DFT results

DFT-PBE gives N3 Nb2 Zr1 [C2/m] a density of states within about 0.4 eV of the Fermi level of 0.416 states/eV per atom.
DFT-PBE gives In1 N4 Sc1 Y2 [C2/m] (-1% biaxial strain parallel to (100)) a calculated band gap of 1.0 eV.
DFT-PBEsol gives Ag1 Fe1 O4 Pd2 [C2/m] a volume of 12 Å³/atom.
PBEsol0 predicts that Cd1 Mn1 Te2 [Cm] (+1.5% biaxial strain parallel to (001)) has a largest spin moment on one atom of 4.436 μB.
DFT (LDA) gives Ag1 Cl6 Cr1 Cs2 [P-3m1] (+2% strain applied along the [11-20] axis) a largest spin moment on one atom of 2.710 μB, an energy relative to the unstrained cell of 1.020 meV/atom and a uniaxial stress, positive in tension of 0.617 GPa.
PET-OMat-S (machine-learned potential) predicts that Ge2 Pd1 Pt1 [P2_1/m] (-1.5% strain applied along the [010] axis) has a volume of 17 Å³/atom.
SevenNet-0 (machine-learned potential) predicts that Ga10 Mo1 Nb1 [R-3] has a volume of 16 Å³/atom.
DFT-r2SCAN predicts that BrF3 [Cmc21] (+2% uniaxial strain along [001]) has an electron effective mass of 1.56 m_e.
DFT (LDA) gives ordered NiSi0.25Ge0.75 [P2_1/m] (+1.6% biaxial strain parallel to (010)) a volume of 13 Å³/atom.
PET-OMAD-S+D3(BJ) (machine-learned potential) predicts that Al2 As2 In2 P1 Sb1 [P1] (ordered, space group P1, 67% unlike pairs) has a shear modulus (Hill average) of 28.28 GPa, a Young's modulus (Hill average) of 73.69 GPa, a highest zone-centre vibration of the computed cell of 412.8 cm⁻¹, an energy relative to the Pm order of -0.709 meV/atom, a Poisson's ratio (Hill average) of 0.303 and a Vickers hardness (empirical estimate) of 4.270 GPa.
EAM (force field) predicts that Fe3 Ni3 Pt2 [P4mm] (-3% strain applied along the [110] axis) has a volume of 12 Å³/atom.
DFT-PBEsol predicts that As1 Ba1 Fe2 P1 [I4mm] (+3% biaxial strain parallel to (110)) has a density of states within about 0.2 eV of the Fermi level of 0.602 states/eV per atom, an energy relative to the unstrained cell of 17.60 meV/atom and a mean in-plane stress, positive in tension of 4.973 GPa.
PBE+U predicts that Ba1 Cr2 O8 Sb2 [R-3] has a volume of 15 Å³/atom.
DFT (LDA) predicts that Si5 Ta1 W3 [Cm] has a volume of 14 Å³/atom.
DFT-PBEsol gives Hf1 O8 Ti1 Zr2 [I-4] (+2% strain applied along the [001] axis) an electron effective mass of 2.86 m_e.
HSE06@PBE gives W3MoSe8 [P-6m2] (+1.5% uniaxial strain along [1-100]) a calculated smallest direct gap of 1.827 eV.
SevenNet-0 (machine-learned potential) gives Au1 In1 O6 Zr2 [Pmm2] a formation energy of -2.1 eV/atom.
PBEsol+D3 predicts that Cd1 S2 Se2 Zn3 [Cmm2] has a volume of 22 Å³/atom.
DFT-PBE predicts that LiMg6GaO8 [P4/mmm] (+1% uniaxial strain along [110]) has a volume of 10 Å³/atom.
PBE+SOC gives Pb1 Se2 Zn1 [R-3m] (remark: doubtful) a density of states within about 0.2 eV of the Fermi level of 0.025 states/eV per atom.
DFT (LDA) predicts that Al1 Co1 Ir1 Ti1 [P4mm] has a density of states within about 0.2 eV of the Fermi level of 0.910 states/eV per atom, a mean Fermi velocity of 2.295 10⁵ m/s, a spin polarisation near the Fermi level of 0.01 % and a largest spin moment on one atom of 0.107 μB.
DFT (LDA) gives Ba2 Cl1 N1 [R-3m] a formation energy of -1.9 eV/atom.
PBE+U gives Eu2 Ge2 Mn1 O7 [P-42_1m] a lattice constant a of 8.388 Å and a lattice constant c of 5.398 Å.
rev-vdW-DF2 gives Al1 B3 N2 P2 [P-6m2] a lattice constant a of 3.064 Å, a lattice constant c of 13.24 Å, a density of 2.304 g/cm³ and a mean distance to the nearest neighbour of 1.770 Å.